DFT results

## hydroxylated monoclinic HfO2(-111), with 2.3 terminal OH and 2.3 bridging OH per nm², surface Hf atom (bonded to 6 O, and to Cl of the adsorbate; 1.8 Å below the adsorbate-free surface's top heavy atom; one of 2 alike) beside intact adsorbed GaCl3, coverage 0.76 per nm²
r2SCAN on r2SCAN+rVV10 geometries results
Bader charge of Hf (ground state): 2.64 e
Bader charge of Hf (with the core hole, counting its charge): 2.77 e
range of the initial-state Hf 4f7/2 shifts over the like atoms (highest less lowest): 0.10 eV